Calculated properties

Q: What does PBE give for TaNbC2 [P-3m1]?
A: The atomic volume is 11.9 A^3/atom.